First-principles data

Crystal	Space group	Case	Theory	Remark	Result
Ti2N	P42/mnm, tetragonal	carbon interstitial migration, in its equilibrium configuration C kicks out a host N atom and occupies its site	r²SCAN+rVV10 on rescaled r²SCAN geometries	not checked against measurements; the lowest interstitial has a host atom off its site, which may take a high barrier to reach; in the undisturbed crystal it would dissolve less, bind to vacancies much more strongly and perhaps move faster; reaching this path from the most stable site may cost more	classical energy barrier to three-dimensional migration (no ZPE) 2.93 eV; 3D diffusion barrier with r2SCAN zero-point correction 2.90 eV
Ti2AlN	P63/mmc, hexagonal	cobalt on the titanium site (Co_Ti)	r²SCAN	not checked against measurements	Co impurity formation energy, referenced to bulk Co and bulk Ti 2.64 eV
Al	Fm-3m	Cu-Ti pair (Cu on Al's site and Ti on Al's site), 108-site supercell, 4.85 Å apart, on lattice sites 4.88 Å apart, sharing 2 host neighbours	r²SCAN	this method missed its lab check on indium's pairs in Cu and Ag; may not be converged with the k-mesh	pair binding energy (positive when binding is favorable) 0.033 eV
gaseous MoCl5(NHMe2)	-	name: pentachloro(dimethylamine)molybdenum	binary-encounter-Bethe (BEB) theory on Hartree-Fock orbitals with an ωB97M-V threshold	not checked against measurements; its ionization threshold is unsure; Hartree-Fock's electronic state may differ from DFT's	total electron-impact ionization cross section at 10 eV 0.100 Å²; total electron-impact ionization cross section at 12 eV 0.321 Å²; total electron-impact ionization cross section at 15 eV 2.68 Å²; total electron-impact ionization cross section at 20 eV 8.77 Å²; total electron-impact ionization cross section at 30 eV 17.5 Å²; total electron-impact ionization cross section at 50 eV 24.8 Å²
dissociation of adsorbed SiH3N(CH3)2 into adsorbed N(CH3)2 and SiH3 on the Si-terminated (112) surface of tetragonal MoSi2	-	-	harmonic transition-state theory on RPBE//rev-vdW-DF2	-	log10(kf/s⁻¹) at 200 °C 8.4; log10(kf/s⁻¹) at 300 °C 9.1; log10(kf/s⁻¹) at 400 °C 9.6; 300 °C reverse rate constant per site at unit coverages, log10(k/s⁻¹) -1.2; log10 of the reactive uptake coefficient per gas-surface collision at T = 300 °C -7.6
glassy InGaZnO4	-	In atom (neighbours O at 2.09, 2.10, 2.14 and 2.45 Å; H at 1.79 Å; nearest metal Ga at 3.14 Å; 1.79 Å from the defect) at interstitial H (charge -1; as H on metal; nearest metals In at 1.8 Å, Zn at 2.0 Å, Ga at 2.9 Å, Ga at 3.0 Å and Ga at 3.2 Å)	HSE06 on r²SCAN geometries	such values missed their lab check, which had only other elements; a learned potential made the glass; usually not the lowest form at this charge; includes a lasting rearrangement of the glass	C_Q(¹¹⁵In) -299 MHz; quadrupole asymmetry parameter η 0.47
a 4-atom Ir cluster on Cu(100)	-	lowest flat-lying form	r²SCAN+rVV10	-	closest Ir···Ir contact within the cluster 2.44 Å; distance to the nearest surface Cu atom 2.51 Å; Bader net charge on the supported cluster (positive = electron-deficient) -1.00 e; sum of the Hirshfeld spin moments of the cluster atoms 3.6 μ_B; adhesion energy relative to the free cluster frozen in its supported geometry (positive = bound) 11.34 eV
polar Pca2₁ phase of ZrO2 with 6.25 cat.% Sc and compensating vacancies on 1.56% of O sites	-	Zr30Sc2O63 SQS (one configuration), (001) film, in-plane strain +3% biaxial, single domain, long axis labelled 1, polarization axis labelled 3 with its sense taken from the fluorite parent	r²SCAN	not checked against measurements	elastic modulus C44 69 GPa; elastic modulus C55 30 GPa; elastic modulus C66 68 GPa
O vacancy in the vicinity of the a-InGa3Zn2O8/a-Al2O3 interface	-	at a depth of 0.3 Å in amorphous InGa3Zn2O8 from interface 1	HSE	one site in one model; shallow levels aren't counted; includes a wider rearrangement of the stack; a lower structure may be missing	stable defect charge from VBM to CBM of amorphous InGa3Zn2O8 2 e
[Ta(H2P2O7)(OH)3(H2O)](aq)	-	octahedral, singlet, ligand bound by 2 phosphoryl O, protonated at phosphoryl O ×2; ligand, in any protonation state: pyrophosphate	B3LYP-D4/C-PCM with 12 explicit outer waters	-	average Ta–O bond distance for coordinated phosphoryl groups 2.092 Å; average Ta–O(hydroxide) bond length 1.896 Å; average Ta–Ow bond distance 2.241 Å; number of hydrogen bonds donated to outer-sphere water molecules 5; count of accepted hydrogen bonds from outer-sphere water 5
clean GaN(10-10) surface with an adsorbed Ru_4 cluster	-	putative global minimum, unreacted with the surface	GGA-PBEsol	the same calculation in r2SCAN+rVV10 missed its lab check; a larger cell may hold a lower, longer shape	island binding energy per atom with respect to well-separated adatoms (> 0 if bound) 1.65 eV; detachment energy of one atom to an isolated adatom 3.06 eV; E_form per atom (vs. bulk metal) 2.46 eV; average binding energy per atom of the supported cluster, free-atom reference (positive = bound) 5.31 eV; E_2 + E_2 − EN (adsorbed clusters, N the total number of atoms) 1.77 eV
rock-salt Al0.67Sc0.33N doped with 4.17 at.% B (cation basis)	-	zero pressure, one Al30Sc16B2N48 SQS	HSE06 on r²SCAN+rVV10 geometries	the same calculation in r2SCAN+rVV10 missed its lab check	relative energy (wurtzite phase = 0) 119.6 meV per formula unit
uncovered (110) face of molybdenum	-	N atom (in CH3N; bonded to C, and to 3 Mo of the surface) of the adsorbed product of the step NMe2* → NMe* + CH3* (earlier: NMe2 is adsorbed alone), adsorption density 0.89 nm⁻²	PBEsol ΔSCF on r²SCAN+rVV10 geometries	not checked against measurements; the product may have lower forms	core-level N 1s binding-energy shift (relative to N bonded to H and 2 C in gaseous HNMe2, after adding the adsorbate-free surface's work function) -2.64 eV
CsCl-type IrAl(110) with 7.9 H atoms per nm², deposited at random and annealed	-	mean of 2 samples, 101 Å² surface cell	LAK + Boltzmann transport	the same calculation in r2SCAN missed its lab check on pure metals; a wider cell would probably scatter more	diffuse scattering fraction 1 - p (0 for specular scattering) 0.421; excess resistivity × film thickness per surface, thick-film limit, mean over current directions 20.54 μΩ cm nm; resistivity size-effect coefficient per surface, Δρ × t, thick-film limit, transport along [001] 12.03 μΩ cm nm; resistivity size-effect coefficient per surface, Δρ × t, thick-film limit, transport along [1-10] 29.31 μΩ cm nm
amorphous In-Ga-Zn-O (In:Ga:Zn = 1:1:2)	-	Ga atom (bonded to 5 O at 1.84 to 2.19 Å), undefected host, quenched structure no. 3	r²SCAN	such values missed their lab check; a learned potential made the glass	quadrupole interaction constant C_Q of the ⁷¹Ga nucleus -19.9 MHz; quadrupole asymmetry parameter η 0.89
gas-phase dissociation TiEtCl⁺ → TiCl + C2H5⁺	-	-	ωB97M-V//ωB97X-D3(BJ)	not checked against measurements	dissociation energy (T = 0 K) 3.73 eV
S substituting for Al at the coincidence interface of IrAl(110) with Ta-terminated WC-type TaN(0001)	-	interfacial solute density of one atom per 1.14 nm², 9:16 surface cells in coincidence at 5.9°, TaN side strained by -0.4% and -4.2%	GGA-PBEsol	the same calculation in r2SCAN missed its lab check; an idealized interface, with no sites tried inside the TaN; the conductor would break within itself first	effect of solute on work of separation, per solute atom, Rice-Wang (positive = cohesion-enhancing, negative = embrittling), TaN-side fracture surface carrying the solute -2.29 eV
reaction Al(dmap)I2* → Al(dmap)I* + I* on Al/Ni-terminated NiAl(110)	-	dmap: 1-dimethylamino-2-propoxide	rev-vdW-DF2	this method puts whole depositions too far uphill; a bond is so stretched that an adsorbate may be little more than its pieces	ΔE_rxn (species adsorbed separately) -0.62 eV
gas-phase reaction ReF4 → ReF3 + F	-	-	ωB97M(2)//PBE0-D3(BJ)	-	bond dissociation enthalpy, ΔH_298 450.2 kJ/mol
the second transition state in the aqueous cleavage of the Si-Si bond of SiH3-SiH3 (a cluster model of silicon) by water (helped by H3PO4)	-	3 further explicit waters, etchant at 1 mol/L, direct path with no adduct; at this point: 3 H transfers	ωB97M-V/SMD//B3LYP-D4	-	q_IAO(central Si) 1.02 e; intrinsic atomic orbital (IAO) charge of the departing silicon -0.21 e
fcc Al(111) under a monolayer of hexagonal BN	-	surface area per cell: 111 Å²	LAK + Boltzmann transport	the same calculation in r2SCAN missed its lab check	diffuse scattering fraction 1 - p (0 for specular scattering) 0.478; Δρ·d per surface, thick-film limit 4.62 μΩ cm nm
silicon (100) surface in the 2×1 reconstruction with one fluorine atom bonded to each dimer atom	-	O atom (bonded to 2 Si of the surface) of reacted N2O (split into N2 (with no bond to the surface) and O (on Si)), adsorption density 0.85 nm⁻²	HSE06 ΔSCF on r²SCAN+rVV10 geometries	not checked against measurements; other products may be lower	O 1s core-level shift with respect to N-bound O in gaseous N2O -3.82 eV
reaction 2 Ir(CH2CHCH2)(CO)3(g) + 9 Al(CH3)3(g) → Ir2Al9(s) + 33/2 C2H2(g) + 6 CO(g) + 29 H2(g)	-	-	ωB97M(2) with measured sublimation enthalpies and rev-vdW-DF2's formation energy of the solid	the same calculation in ωB97M-V missed its lab check	heat of reaction at 298 K (ΔH) 43.48 eV
In2O3 (cubic, Ia-3) with 6.25% Nb occupancy of the In sublattice (1.9×10²¹ cm⁻³)	-	ordered neutral dopants, site CN = 6 (O neighbors), undoped-host lattice (r2SCAN), site sym. 2, w/o SOC	TASK on r²SCAN geometries	not checked against measurements; another form is close in energy, and other methods may prefer it	mean energy of the third-lowest majority-spin Nb d level in the conduction band (above the valence band edge) 5.40 eV; bottom of the third-lowest majority-spin Nb d level in the conduction band (above the valence band edge) 4.99 eV; top of the third-lowest majority-spin Nb d level in the conduction band (above the valence band edge) 5.82 eV; filling of the third-lowest majority-spin Nb d level in the conduction band 0.0 %; share on Nb of the third-lowest majority-spin Nb d level in the conduction band 52 %